1. the gas-phase dissociative ionization e⁻ + SbH2I → SbHI⁺ + H + 2 e⁻: ωB97M-V//ωB97X-D3(BJ) (remark: not checked against measurements) Eth (thermochemical, 0 K) 10.81 eV
2. C2H⁺ + CN⁻ channel in the electron-impact ion-pair dissociation of gas-phase HC3N, parent molecule: cyanoacetylene: CCSD(T)//ωB97X-D3(BJ) (remark: not checked against measurements) Eth (thermochemical, 0 K) 14.22 eV
3. gas-phase dissociative electron attachment e⁻ + GeMeI → GeI⁻ + CH3: PBE0-D3(BJ)//ωB97X-D3(BJ) (remark: not checked against measurements) Eth (thermochemical, 0 K) 1.04 eV
4. the gas-phase dissociative ionization e⁻ + ZrF(NMe2)2 → Zr(NMe2)2 + F⁺ + 2 e⁻: PBE0-D3(BJ)//ωB97X-D3(BJ) (remark: not checked against measurements; a ground state's spin is unsure) Eth (thermochemical, 0 K) 24.26 eV
5. dipolar dissociation (DD) channel e⁻ + LuI2 → I⁻ + [LuI]⁺ + e⁻ (gas phase): PBE0-D3(BJ)//ωB97X-D3(BJ) (remark: not checked against measurements) Eth (thermochemical, 0 K) 7.07 eV
6. the gas-phase ion-pair formation e⁻ + NbMe2 → NbMe⁺ + CH3⁻ + e⁻: B2GP-PLYP-D3(BJ)//ωB97X-D3(BJ) (remark: not checked against measurements) Eth (thermochemical, 0 K) 9.49 eV
7. the gas-phase dissociative ionization e⁻ + AlCl(NEtMe) → Al(NEtMe)⁺ + Cl + 2 e⁻: PBE0-D3(BJ)//ωB97X-D3(BJ) (remark: not checked against measurements) Eth (thermochemical, 0 K) 11.03 eV
8. the gas-phase dissociative electron attachment e⁻ + BMe2(iPr) → BMe2⁻ + iPr: CCSD(T)//ωB97X-D3(BJ) (remark: not checked against measurements) Eth (thermochemical, 0 K) 3.95 eV
9. gas-phase dissociative electron attachment e⁻ + SiF2(NEtMe) → SiF2 + NEtMe⁻: r2SCAN-D4//ωB97X-D3(BJ) (remark: not checked against measurements) Eth (thermochemical, 0 K) 1.64 eV
10. the gas-phase ion-pair formation e⁻ + Ti(MeCp)I3 → TiI3⁻ + MeCp⁺ + e⁻: ωB97M-V//ωB97X-D3(BJ) (remark: not checked against measurements; far from the other functionals; the double hybrid and the other functionals disagree; a ground state's spin is unsure) Eth (thermochemical, 0 K) 8.33 eV
11. dissociative (e,2e) reaction of gas-phase MgH(OH) leading to neutral Mg(OH) and the H⁺ ion: r2SCAN-D4//ωB97X-D3(BJ) (remark: not checked against measurements) Eth (thermochemical, 0 K) 16.44 eV
12. dipolar dissociation (DD) channel e⁻ + OsOF3 → O⁻ + [OsF3]⁺ + e⁻ (gas phase): B2GP-PLYP-D3(BJ)//ωB97X-D3(BJ) (remark: not checked against measurements) Eth (thermochemical, 0 K) 13.87 eV
13. gas-phase dissociative electron attachment e⁻ + SnMe(NH2)3 → SnMe(NH2)2 + NH2⁻: PBE0-D3(BJ)//ωB97X-D3(BJ) (remark: not checked against measurements) Eth (thermochemical, 0 K) 2.48 eV
14. the gas-phase dissociative electron attachment e⁻ + MnI(CO)4 → MnI(CO)3⁻ + CO: B2GP-PLYP-D3(BJ)//ωB97X-D3(BJ) (remark: not checked against measurements; the double hybrid and the other functionals disagree; spin-contaminated) Eth (thermochemical, 0 K) -0.18 eV
15. Sc(NCO)2⁺ + NCO⁻ channel in the electron-impact ion-pair dissociation of gas-phase Sc(NCO)3: r2SCAN-D4//ωB97X-D3(BJ) (remark: not checked against measurements) Eth (thermochemical, 0 K) 8.46 eV
16. the gas-phase dissociative electron attachment e⁻ + CH2OMe → HCHO + CH3⁻, parent molecule: methoxymethyl radical: ωB97M-V//ωB97X-D3(BJ) (remark: not checked against measurements) Eth (thermochemical, 0 K) 0.33 eV
17. the gas-phase dissociative ionization e⁻ + SiHFI2 → SiHFI + I⁺ + 2 e⁻: PBE0-D3(BJ)//ωB97X-D3(BJ) (remark: not checked against measurements) Eth (thermochemical, 0 K) 13.49 eV
18. the gas-phase dissociative ionization e⁻ + NiBr(NH2) → NiBr⁺ + NH2 + 2 e⁻: B2GP-PLYP-D3(BJ)//ωB97X-D3(BJ) (remark: not checked against measurements; a ground state's spin is unsure) Eth (thermochemical, 0 K) 12.05 eV
19. gas-phase dissociative ionization e⁻ + AsMe2(SMe) → AsMe2⁺ + SMe + 2 e⁻: B2GP-PLYP-D3(BJ)//ωB97X-D3(BJ) (remark: not checked against measurements) Eth (thermochemical, 0 K) 10.42 eV
20. dissociative (e,2e) reaction of gas-phase SeOCl2 leading to neutral SeCl2 and the O⁺ ion: PBE0-D3(BJ)//ωB97X-D3(BJ) (remark: not checked against measurements) Eth (thermochemical, 0 K) 17.48 eV
21. reaction MoOBr(g) + e⁻ → MoBr⁻(g) + O(g): ωB97M-V//ωB97X-D3(BJ) (remark: not checked against measurements) Eth (thermochemical, 0 K) 4.75 eV
22. gas-phase dissociative ionization e⁻ + TaCl4(OtBu) → TaCl3(OtBu)⁺ + Cl + 2 e⁻: r2SCAN-D4//ωB97X-D3(BJ) (remark: not checked against measurements) Eth (thermochemical, 0 K) 10.08 eV
23. gas-phase dissociative ionization e⁻ + AlMe(dmae) → AlMe + dmae⁺ (rearranged) + 2 e⁻, dmae: 2-dimethylaminoethoxo: r2SCAN-D4//ωB97X-D3(BJ) (remark: not checked against measurements) Eth (thermochemical, 0 K) 9.24 eV
24. gas-phase dissociative ionization e⁻ + Ni(PMe3) → Ni + PMe3⁺ + 2 e⁻: CCSD(T)//ωB97X-D3(BJ) (remark: not checked against measurements; some of this molecule's thresholds have a large triples correction; a ground state's spin is unsure) Eth (thermochemical, 0 K) 9.63 eV
25. gas-phase dissociative electron attachment e⁻ + nPrCOOH → CH3CH2CH2CO⁻ + OH, parent molecule: butyric acid: CCSD(T)//ωB97X-D3(BJ) (remark: not checked against measurements) Eth (thermochemical, 0 K) 4.19 eV
26. electron-induced cleavage of a free Fe(CO)2(NO)2 molecule into neutral Fe(CO)2(NO), the NO⁺ fragment ion and 2 outgoing electrons: r2SCAN-D4//ωB97X-D3(BJ) (remark: not checked against measurements) Eth (thermochemical, 0 K) 12.15 eV
27. the gas-phase dissociative electron attachment e⁻ + WF6(SMe2) → WF6⁻ + Me2S: PBE0-D3(BJ)//ωB97X-D3(BJ) (remark: not checked against measurements) Eth (thermochemical, 0 K) -2.80 eV
28. the gas-phase dissociative ionization e⁻ + Mo(CO)3(PMe3) → Mo(CO)2(PMe3) + CO⁺ + 2 e⁻: PBE0-D3(BJ)//ωB97X-D3(BJ) (remark: not checked against measurements) Eth (thermochemical, 0 K) 16.02 eV
29. gas-phase DI channel e⁻ + YH2(OH) → 2e⁻ + YH(OH)⁺ + H: r2SCAN-D4//ωB97X-D3(BJ) (remark: not checked against measurements) Eth (thermochemical, 0 K) 8.74 eV
30. dipolar dissociation (DD) channel e⁻ + SbHF → H⁻ + [SbF]⁺ + e⁻ (gas phase): ωB97M-V//ωB97X-D3(BJ) (remark: not checked against measurements) Eth (thermochemical, 0 K) 10.37 eV
31. the gas-phase dissociative electron attachment e⁻ + CoF(OH) → CoF⁻ + OH: B2GP-PLYP-D3(BJ)//ωB97X-D3(BJ) (remark: not checked against measurements; an electronic state is unsure) Eth (thermochemical, 0 K) 2.83 eV
32. gas-phase dissociative electron attachment e⁻ + PMe2(iPr) → PMe2 + iPr⁻: CCSD(T)//ωB97X-D3(BJ) (remark: not checked against measurements) Eth (thermochemical, 0 K) 3.18 eV